Computed values

According to r²SCAN molecular dynamics, a recoiling As atom in GaAs (space group F-43m, #216) (E_PKA = 11.9 eV, single run, coordination 4 Ga, 144-atom box, 0 K, recoil angle ≈3° to [111] and 68° to a PKA-to-neighbor bond vector, impact parameter b = 2.1 Å for Ga 4.2 Å ahead) has a PKA displacement magnitude Δr(t = 7.1 fs) of 0.39 Å, a PKA displacement magnitude Δr(t = 9.18 fs) of 0.50 Å, a PKA displacement magnitude Δr(t = 13.44 fs) of 0.72 Å, a PKA displacement magnitude Δr(t = 17.84 fs) of 0.95 Å, a PKA displacement magnitude Δr(t = 27.03 fs) of 1.39 Å and a PKA displacement magnitude Δr(t = 39.6 fs) of 1.95 Å. According to r2SCAN meta-GGA, a Zn atom (bonded to 4 O at 1.92 to 2.08 Å) in amorphous oxide with a metal composition of In:Ga:Zn = 5:1:6 (defect-free quenched configuration #2) (remark: such values missed their lab check; a learned potential made the glass) has a ⁶⁷Zn NMR quadrupolar coupling parameter C_Q of -22.4 MHz and an electric field gradient asymmetry parameter of 0.42. According to LAK + Boltzmann transport with a constant mean free path, PtTe (space group R-3m) (r2SCAN structure) (remark: the same calculation in r2SCAN missed its lab check; without dispersion, so weakly bound layers or chains may lie too far apart) has a Hall carrier density at 295 K from the absolute value of the average Hall coefficient of 3.46 ×10²² cm⁻³ and a Hall mobility per nm of mean free path at 295 K of 1.45 cm²/(V s). At the r2SCAN meta-GGA level, P_{Si}-F_{C} in 4H-SiC (space group P6_3mc, #186) (4H polytype, charge 0, C1 symmetry, atom: the defect's F, with 2 Si as neighbours) shows an on-site force constant along the stiffest axis (all other atoms fixed) of 30.3 eV/Å², a second-largest eigenvalue of the single-atom Hessian (all other atoms frozen) of 4.32 eV/Å² and a self-force constant along the softest principal axis with the rest of the lattice frozen of 2.92 eV/Å².